DFT results

| crystal | space group | case | theory | remark | result |
|---|---|---|---|---|---|
| LaRh2Bi2 | P21/m | (100) surface, ending in Bi over RhBi | r2SCAN meta-GGA | - | mean in-plane tensile surface stress 1.0 N/m |
| PtTe2 (platinum ditelluride) | R-3m, no. 166 | - | r2SCAN+rVV10 | - | E_exfol 21.9 meV/Å^2; exfoliation energy 99 meV atom⁻¹; exfoliation energy from a more stable stacking 25.5 meV/Å^2 |
| RuRhSr2O6 (10-14) surface | R-3, no. 148 | 2 O termination above Sr2RhRuO2 | r2SCAN meta-GGA | - | calculated E_gap at the surface 0.05 eV |
| HfxY1−xIrGe (x = 0.75) | Pnma, no. 62 | random solid solution | r2SCAN meta-GGA | - | ΔE_f -0.91 eV atom⁻¹ |
| Ir3Ca5O12 | P-62m, no. 189 | Si in dilute solid solution | r2SCAN meta-GGA | it replaces Ir; with a chemical potential of -1.1 eV for the replaced atom | dissolution energy from the elemental solute -6.45 eV |
| wurtzite AlN | P63mc | O on N's site next to interstitial H | HSE06 hybrid DFT | - | binding energy (Fermi energy at the valence band edge, energy released on pairing) -0.60 eV; binding energy (Fermi energy at mid-gap, energy released on pairing) 0.13 eV; binding energy (Fermi energy at the conduction band edge, energy released on pairing) 0.08 eV; binding energy (neutral defects, energy released on pairing) 3.91 eV |
| Sc2YN3 | P-3m1, no. 164 | vacancy on the Y sublattice (V_Y), at the allowed chemical potentials that minimize its formation energy | r2SCAN with HSE06 band edges | - | defect formation energy at the valence band maximum (q = +3) 5.31 eV; defect formation energy at the valence band maximum (q = +2) 5.84 eV; defect formation energy at the valence band maximum (q = +1) 6.39 eV; defect formation energy at the valence band maximum (q = -3) 6.49 eV |
| α-MnAs | P63/mmc | (10-12) surface, ending in As over 2 Mn | r2SCAN meta-GGA | - | Δz of surface As (positive away from the slab center) 0.01 Å |